{"formula": "lithium hexafluorotantalate", "sg": "R3̄", "case": "lead substitutional on lithium (Pb_Li), 1 in 4", "xc": "SOGGA", "calculated largest gap near EF [eV]": 4.897, "calculated ε(lowest unoccupied) − ε(highest occupied) [eV]": 0.000}